Simulation summary

Ta2TiC3 (P-3m1), +3% uniaxial strain along [0001] by DFT (r2SCAN) => electronic DOS in a window of about ±0.2 eV centered on the Fermi energy 0.305 states/eV per atom
CeCu3GaAl (P2/m), +1.2% biaxial strain in the (010) plane by DFT (LDA) (remark: doubtful) => electronic DOS in a window of about ±0.2 eV centered on the Fermi energy 1.060 states/eV per atom
NiPd2CoGe4 (Pm), at 12 GPa by DFT (r2SCAN) => electronic DOS in a window of about ±0.2 eV centered on the Fermi energy 0.262 states/eV per atom
PdPtSbSn (P3m1) by DFT (PBEsol) => electronic DOS in a window of about ±0.2 eV centered on the Fermi energy 0.432 states/eV per atom, average vF 7.191 10⁵ m/s
NbSnTiS6 (P3m1), uniaxially strained by -1% along [11-20] by DFT (LDA) => electronic DOS in a window of about ±0.2 eV centered on the Fermi energy 0.299 states/eV per atom
InAg (P4/mmm), (100) biaxial strain, ε = +0.5% by DFT (LDA) => electronic DOS in a window of about ±0.2 eV centered on the Fermi energy 0.332 states/eV per atom, average vF 11.86 10⁵ m/s
TiCaB4C4 (P4/m) by MS2 => electronic DOS in a window of about ±0.2 eV centered on the Fermi energy 0.135 states/eV per atom
Ni4SiGe3 (Pm), (100) biaxial strain, ε = +2% by DFT (PBE) => electronic DOS in a window of about ±0.2 eV centered on the Fermi energy 0.310 states/eV per atom, half-trace of the in-plane stress tensor (compression negative) 3.312 GPa
CdCu (Pm-3m) by LAK => electronic DOS in a window of about ±0.2 eV centered on the Fermi energy 0.261 states/eV per atom, average vF 14.37 10⁵ m/s
Ni3Pt (Cmmm) by DFT (r2SCAN) => electronic DOS in a window of about ±0.2 eV centered on the Fermi energy 1.151 states/eV per atom, average vF 2.913 10⁵ m/s, spin polarisation in the vicinity of the Fermi level -72.94 %, largest local magnetic moment (spin contribution) 0.875 μ_B
Sn2SbVO6 (Pmm2), at the lattice parameters of Sn2SbNbO6 by DFT (r2SCAN) => electronic DOS in a window of about ±0.2 eV centered on the Fermi energy 0.242 states/eV per atom, spin polarisation in the vicinity of the Fermi level 78.81 %, largest local magnetic moment (spin contribution) 0.631 μ_B
VTaS4 (P-6m2) by DFT (LDA) => electronic DOS in a window of about ±0.2 eV centered on the Fermi energy 0.723 states/eV per atom, spin polarisation in the vicinity of the Fermi level -17.49 %, largest local magnetic moment (spin contribution) 0.670 μ_B